Calculated properties

Task: estimate the PBE+D3(BJ) result for rhombohedral indium monoselenide (+1% equibiaxial strain in (0001)) (remark: without LO-TO splitting).
Answer: ω_max(Γ) 218 1/cm
Experimentally, unstrained InSe (γ (3R), R3m) has a highest zone-centre phonon of 225 cm⁻¹ (single crystal, A1 nonpolar mode, Raman scattering).